formula & symmetry & case & method & result \\
\hline
La2AlCrO6 & No. 148 & double counting: following, kelvin: 600 & PBEsol+DMFT at 600 K & mean lasting moment of the Cr atoms by DMFT 2.9 μB \\
Co2Be & No. 140 & u: 7.4, double counting: fixed, kelvin: 600 & PBEsol+DMFT at 600 K with U = 7.4 eV and a fixed double counting, paramagnetic & paramagnet's gap by DMFT 0.0 eV; mass enhancement by DMFT 2.1; electronic heat capacity coefficient γ by DMFT, per formula unit 55.5 mJ/(mol K²); paramagnet's largest lasting local moment along one axis by DMFT 0.6 μB; largest instantaneous local moment along one axis by DMFT 1.50 μB \\
Ti2VSi6 & No. 63 & - & r2SCAN & density 4.24 g/cm³; energy above competing phases 66 meV/atom; cohesive energy 5.13 eV/atom; states at Fermi level 0.34 per eV per atom \\
Ba3TaVO8 & No. 160 & - & HSE06 & calculated band gap 5.5 eV \\
GeReF8 & C2221 & - & r2SCAN & energy of formation -2.3 eV per atom \\
LuYNCl3 & No. 11 & - & HSE06 & calculated band gap 4.1 eV \\
RbBF4 & No. 141 & - & r2SCAN & net moment 0.0 μB per atom \\
Al2(CN2)3 & No. 12 & - & HSE06 & calculated least direct gap 4.21 eV \\
GdNi3B2 & No. 191 & - & r2SCAN & volume 11 Å³ per atom \\
Rb2NaVO4 & No. 11 & - & an optimally tuned hybrid (PBE-based) & tuned share of exact exchange at short range 22.6 %; spread of the Wannier function that it's tuned on 1.25 Å² \\
LiBeBr3 & No. 36 & - & PBE & density 3.18 g/cm³; energy above competing phases 38 meV/atom; cohesive energy 3.11 eV/atom \\
Sr3Fe4O7 & No. 65 & - & r²SCAN+U & energy of formation -2.2 eV per atom \\
Cs2Bi2ThSe6 & No. 162 & - & r²SCAN+rVV10 & energy of formation -1.2 eV per atom \\
ReFe2Be20 & No. 227 & - & r2SCAN & shear modulus 138 GPa; Young's modulus 319 GPa \\
FeBe4Al & No. 216 & - & HSE06 & calculated band gap 0.0 eV \\
UOs2B2 & No. 139 & - & r2SCAN & bulk modulus 108 GPa \\